SC16 GaAs, Cu-for-Ga substitution (Cu_Ga), 1 in 32 by DFT-PBEsol => calculated ε(lowest unoccupied) − ε(highest occupied) 0.000 eV
Sn5Se4 (P21/c) by TM => calculated ε(lowest unoccupied) − ε(highest occupied) 0.000 eV
CdGeN2 (I-42d), Ag-for-Cd substitution (Ag_Cd), 6.25% Ag by HSE12s => calculated ε(lowest unoccupied) − ε(highest occupied) 1.329 eV, M_tot per cell 1 μ_B, largest local spin magnetic moment μ_spin 0.334 μ_B
CuSO4, sheet by hybrid DFT (HSE06) => calculated ε(lowest unoccupied) − ε(highest occupied) 3.510 eV, largest local spin magnetic moment μ_spin 0.750 μ_B
Ge4Si (C2/m), neutral Ge vacancy (V_Ge) (site 4 of 4), 30-atom cell by optB88-vdW => calculated ε(lowest unoccupied) − ε(highest occupied) 0.000 eV
Y3Sc2Al2N7 (C2/m), O-for-N substitution (O_N) (next to 3 Al and 3 Y), 1 in 21 by DFT (LDA) => calculated ε(lowest unoccupied) − ε(highest occupied) 0.000 eV
Li2FeAlO4 (Pmn21), neutral O vacancy (V_O) (site 1 of 3), 32-atom cell by hybrid DFT (HSE06) => calculated ε(lowest unoccupied) − ε(highest occupied) 1.262 eV, M_tot per cell 18 μ_B, largest local spin magnetic moment μ_spin 4.134 μ_B
SiGe (R3m), neutral Si vacancy (site 1 of 8), 48-atom cell by GFN1-xTB (tight binding) => calculated ε(lowest unoccupied) − ε(highest occupied) 0.000 eV
In8PAs6Sb (Fmm2), neutral antisite P on the In sublattice (P_In) (next to 4 As), 32-atom cell by DFT-PBEsol => calculated ε(lowest unoccupied) − ε(highest occupied) 0.000 eV
In7P2As2Sb3 (Cm), Bi-for-As substitution (Bi_As) (site 2 of 2), 1 in 6 by HSEsol => calculated ε(lowest unoccupied) − ε(highest occupied) 0.113 eV
BaPbHf2O6 (Amm2), Ga-for-Pb substitution (Ga_Pb), 1 in 4 by DFT (r2SCAN) => calculated ε(lowest unoccupied) − ε(highest occupied) 1.438 eV
Hf3ZrS4Se4 (P2/m), Bi substituting for Se (next to 3 Hf), 1 in 8 by r2SCAN+D3(BJ) => calculated ε(lowest unoccupied) − ε(highest occupied) 0.000 eV
BaMo6Te6 (P-6), In-for-Mo substitution (In_Mo) (site 1 of 2), 1 in 12 by hybrid DFT (HSE06) (remark: doubtful: a missing or small moment may come from starting with too little spin, or none) => calculated ε(lowest unoccupied) − ε(highest occupied) 0.000 eV
Mg3Zn5O8 (R3m), neutral O vacancy (V_O) (site 3 of 8), 48-atom cell by r2SCAN0 => calculated ε(lowest unoccupied) − ε(highest occupied) 1.663 eV
ZnN6 (C2), Ge substituting for N (site 6 of 8), 1 in 48 by DFT-PBEsol => calculated ε(lowest unoccupied) − ε(highest occupied) 0.681 eV
Ba3Ru2NiO9 (P-3m1), neutral Ba vacancy (site 1 of 2), 30-atom cell by optB88-vdW (remark: not the ground state; doubtful: the moment doesn't fit the electron count, so bands are partly filled on this k-mesh) => calculated ε(lowest unoccupied) − ε(highest occupied) 0.000 eV